First-principles data

Calculations on one Al atom on free-standing pristine monolayer h-BN, at 4% biaxial tension with RPBE on r2SCAN+rVV10 geometries (remark: not checked against measurements) yield a cross-layer diffusion barrier starting at the landing site of 5.01 eV.
Calculations on single Na atom on a freestanding h-BN sheet, one layer thick, with one B atom removed with RPBE on r2SCAN+rVV10 geometries (remark: not checked against measurements; leaving the opening costs more) yield a cross-layer diffusion barrier starting at the landing site of 2.94 eV.
Calculations on Rh single atom on a free-standing 1H-TaS₂ monolayer with a single O-for-S substitution in the top S layer with r2SCAN+rVV10 on rev-vdW-DF2 geometries (remark: not checked against measurements; a trap on the path costs more to leave; noisy, as this method makes the sheet falsely magnetic) yield a crossing barrier from the upper face to the lower face, with the landed adatom as initial state of 2.15 eV and a ΔE‡ for upward passage through the sheet, relative to the landing site on the lower face of 2.73 eV.
With r2SCAN+rVV10, we obtain for one Ca atom on free-standing monolayer 1H-MoS2 with two S vacancies, one in each face and as close as they can be (remark: not checked against measurements) a cross-layer diffusion barrier starting at the landing site of 6.03 eV.
With RPBE on r2SCAN+rVV10 geometries, we obtain for Na single atom on a free-standing 1H-MoTe₂ monolayer with a single O-for-Te substitution in the top Te layer (remark: not checked against measurements; a lower path may be missing) a crossing barrier from the upper face to the lower face, with the landed adatom as initial state of 4.11 eV and a ΔE‡ for upward passage through the sheet, relative to the landing site on the lower face of 3.62 eV.
With r2SCAN+rVV10, we obtain for Al single atom on a free-standing 1H-MoTe₂ monolayer with a single O-for-Te substitution in the top Te layer (remark: not checked against measurements) a crossing barrier from the upper face to the lower face, with the landed adatom as initial state of 2.40 eV and a ΔE‡ for upward passage through the sheet, relative to the landing site on the lower face of 1.31 eV.
Calculations on a single Ti atom on freestanding monolayer h-BN with a single B vacancy whose 3 rim atoms are exchanged for O with RPBE on r2SCAN+rVV10 geometries (remark: not checked against measurements) yield a cross-layer diffusion barrier starting at the landing site of 2.20 eV.
With r2SCAN+rVV10, we obtain for single Ti atom on freestanding 1H-MoS₂ monolayer with two adjacent S vacancies in the top S layer (remark: not checked against measurements; from below, a trap on the path costs more to leave) a crossing barrier from the upper face to the lower face, with the landed adatom as initial state of 3.15 eV and a ΔE‡ for upward passage through the sheet, relative to the landing site on the lower face of 1.37 eV.